Calculated properties

Formula; Symmetry; Case; Method; Result
Ba2InSbO; P21/m; at 300 K; r²SCAN+rVV10; "median speed (heat carriers along the worst direction) 1.2 km/s; median lifetime (heat carriers along the worst direction) 14 ps"
Cr2CaBa2O6; No. 139; at 600 K; r²SCAN+U; "median speed (heat carriers along the best direction) 2.1 km/s; median lifetime (heat carriers along the best direction) 3.7 ps"
VAgCs2S4; No. 70; at 300 K; r²SCAN+rVV10; "median speed (heat carriers along the worst direction) 0.97 km/s; median lifetime (heat carriers along the worst direction) 9.2 ps"
Na2TiO3; C2/c; at 300 K; DFT (r2SCAN); "median speed (heat carriers along the best direction) 3.0 km/s; median lifetime (heat carriers along the best direction) 6.8 ps"
IrAgCl6; No. 5; at 300 K; r²SCAN+rVV10; "median speed (heat carriers along the best direction) 1.2 km/s; median lifetime (heat carriers along the best direction) 7.5 ps"
La2Br5; No. 11; at 600 K; r²SCAN+rVV10; "median speed (heat carriers along the worst direction) 1.0 km/s; median lifetime (heat carriers along the worst direction) 7.2 ps"
CdGa4As4S; R3m; at 300 K; DFT (r2SCAN); "median speed (heat carriers along the worst direction) 2.1 km/s; median lifetime (heat carriers along the worst direction) 110 ps"
TiOBr (titanium(III) oxybromide); No. 59; at 600 K; r²SCAN+U+rVV10; "median speed (heat carriers along the best direction) 2.9 km/s; median lifetime (heat carriers along the best direction) 1.5 ps"